First-principles data

| compound | space group | system | functional | E$_{form}$ [eV atom⁻¹] | experimental value |
|---|---|---|---|---|---|
| BaBeAs2 | I4/mmm | - | r2SCAN+rVV10 | -0.82 | - |
| orthorhombic Be$_{3}$NbSi$_{3}$Zr$_{3}$ | Amm2 | - | r²SCAN | -0.72 | - |
| RbNaH3 | Pm-3m | - | BEEF-vdW | 0.23 | - |
| LiAuAs | F-43m | - | r²SCAN | -0.41 | - |
| orthorhombic CaF$_{3}$Tl | Pnma | - | r²SCAN | -3.28 | - |
| tetragonal Al$_{2}$Cd$_{2}$La | I4/mmm | - | PBEsol | -0.30 | - |
| tetragonal AlGaNa | P4/nmm | - | r²SCAN | -0.12 | - |
| trigonal MgS$_{3}$Zr$_{2}$ | P$\bar{3}$m1 | - | r²SCAN | -1.61 | - |
| VH | Cccm | - | r²SCAN | -0.28 | - |
| orthorhombic Mo$_{2}$O$_{7}$Rb$_{2}$ | Ama2 | - | r2SCAN+rVV10 | -2.26 | - |
| triclinic F$_{4}$Na$_{3}$O$_{2}$V | P1 | spin polarization neglected | r2SCAN+rVV10 | -2.78 | - |
| NbPtSn | P63/mmc | - | LDA | -0.38 | - |
| tetragonal BaMgSi | P4/nmm | - | r²SCAN | -0.48 | - |
| O$_{2}$Ti(B) | - | - | r²SCAN | -3.33 | TiO2 (phase not stated): formation enthalpy -944.7 kJ/mol (298 K) |
| Hf2Zr3Ir3S | P63/mcm | - | r²SCAN | -1.07 | - |
| orthorhombic CeNiSi$_{2}$ | Cmcm | - | r²SCAN | -0.84 | - |